cubic NdHg (111)/hexagonal Co (0001) interface
functional: r2SCAN+rVV10
interfacial work of separation: 2.75 J m⁻²
shortest interfacial contact distance: 2.62 Å
work function difference (NdHg minus Co): -1.05 eV

Pt2Sn3 on 4H-SiC(0001)
functional: r2SCAN meta-GGA
interface energy: 1.18 J m⁻²

amorphous SiO2/largely crystalline HfO2 with an oxide layer of Po
functional: r2SCAN with HSE06's opening
remark: a learned potential made the glass
calculated slab band gap: 3.463 eV

Cr (110) on AlN (10−10)
functional: r2SCAN+rVV10
equilibrium interface separation deq: 2.04 Å

MoS2/MoTe2 vdW heterojunction
functional: r2SCAN+rVV10
Eb: 17.51 meV Å⁻²
interface spacing: 3.63 Å
interface dipole Δ: 0.105 eV

orthorhombic LaRh (001)/orthorhombic MoO3 (100) interface
functional: r2SCAN+rVV10
remark: this method failed a lab check: work of separation
interfacial work of separation: 3.12 J m⁻²

orthorhombic NiB (010)/tetragonal AlGaAs2 (100) [zincblende (110)] interface
functional: r2SCAN+rVV10
shortest interfacial contact distance: 2.35 Å
interface dipole Δ: 0.21 eV

crystalline Ta3MoN4 on amorphous Al2O3, with 2 O/nm² at the interface
functional: r2SCAN with HSE06 band edges
remark: a learned potential made the glass; doubtful
Schottky barrier height for holes: 2.788 eV